Within PBEsol on r2SCAN geometries, Ir solute in titanium trialuminide (TiAl3) (I4/mmm, tetragonal) (chemical potentials bounded by the elemental phases or spontaneous vacancy formation, competing compounds not considered) (remark: the same calculation in r2SCAN missed its lab check; this route is in doubt) is found to have a Q (V_Al mechanism, equilibrium, Ti-rich, from the most stable site) of 3.01 eV and an equilibrium Ea for Al-vacancy-assisted diffusion from the ground-state site, Al-rich of 4.62 eV.